Calculated properties

one Zr atom on free-standing pristine monolayer 1T-TiS2, at the transition state for passing through / r2SCAN+rVV10 / vertical distance from the sheet midplane 0.76 angstrom / net atomic charge of Zr from Bader analysis 1.89 e / distance of closest approach between Zr and S atoms 2.39 angstrom / distance of closest approach between Zr and Ti atoms 2.61 angstrom / distortion energy of the sheet 5.55 eV
Sc–La pair (neutral atoms, isolated), lowest-energy spin-unrestricted solution found / scalar-relativistic r2SCAN / S² expectation value at an internuclear distance of 0.7 Å 0.00 / S² expectation value at an internuclear distance of 0.8 Å 0.00 / S² expectation value at an internuclear distance of 0.9 Å 0.00 / S² expectation value at an internuclear distance of 1 Å 2.05 / S² expectation value at an internuclear distance of 1.1 Å 2.01 / S² expectation value at an internuclear distance of 1.2 Å 6.01
the reaction Ir(MeCp)(chd)* → Ir(cyclo[C(CH2)CHCHCHCH])(chd)* + H* on Ir(111), chd: 1,3-cyclohexadiene / harmonic transition-state theory on optB88-vdW//rev-vdW-DF2 (remark: the same calculation in rev-vdW-DF2 missed its lab check on barriers) / log10(k$_1$/s⁻¹), forward step, T = 200 °C 6.5 / log10(k$_1$/s⁻¹), forward step, T = 300 °C 7.8 / log10(k$_1$/s⁻¹), forward step, T = 400 °C 8.7 / log10 of the reverse reaction rate per site in s⁻¹ at unit coverages and 300 °C -14.6 / common logarithm of the reaction probability per molecule striking the surface from the gas at 300 °C -0.1
intermediate of the gas-phase reaction HfI4 + HOSiH2OSiH2OH → Hf(OSiH2OSiH2OH)I3 + HI, singlet, whose only reacting bonds are the old Hf-I and the old H-O and the new Hf-O and the new H-O; path: proton relay through the neighboring OH; second reactant: a molecular model of a pair of neighbouring silanols; surface modeled: silica / r2SCAN-D4//ωB97X-D3(BJ) (remark: not checked against measurements) / H(298 K) − ΣH(free reactants, 298 K) -53.9 kJ/mol
the second intermediate in the aqueous cleavage of the In-P bond of InCl2(H2O)-PH2 (a cluster model of InP) by HF, 3 further explicit waters, etchant at 1 mol/L, a path on which the metal first binds the new group; at this point: with the bond whole and a new group other than water on the metal / ωB97M-V/SMD//B3LYP-D4 / In-P Wiberg bond order (bond to the leaving group) 0.48 / charge of the central In in Knizia's intrinsic atomic orbital scheme 1.24 e / intrinsic atomic orbital (IAO) charge of the departing phosphorus 0.21 e / In–F Wiberg index for the newly created bond 0.38
interstitial O in amorphous InGaZnO$_4$ (cooling rate of 270 × 10¹² K/s), at a site where it rests at charge 0 as a peroxide ion, with O bonded to Ga at 1.90 Å, Ga at 2.04 Å, and O bonded to In at 2.31 Å, Zn at 2.31 Å, In at 2.63 Å / HISS (remark: a learned potential made the glass; not checked against measurements, and a related check on crystals missed; a single hole may be bound too weakly; one site in one model) / acceptor level (-1/0) below E$_c$ 0.57 eV / double acceptor level (-2/-1) below E$_c$ 2.13 eV / acceptor level (-1/0) above E$_v$ 2.80 eV / double acceptor level (-2/-1) above E$_v$ 1.23 eV
Ca2SnGe2 (P4/mbm), r2SCAN structure / GGA-PBEsol / areal ballistic conductance for transport normal to the (001) plane 0.270 ×10¹⁵ S/m² / areal ballistic conductance for transport normal to the (100) plane 0.417 ×10¹⁵ S/m² / areal ballistic conductance for transport normal to the (110) plane 0.395 ×10¹⁵ S/m² / areal ballistic conductance for transport normal to the (101) plane 0.373 ×10¹⁵ S/m² / areal ballistic conductance for transport normal to the (111) plane 0.386 ×10¹⁵ S/m²
gaseous CH2FCl, name: chlorofluoromethane / B2GP-PLYP-D3(BJ)//ωB97X-D3(BJ) (remark: not checked against measurements) / adiabatic EA (anion relaxes to weakly associated fragments) 0.36 eV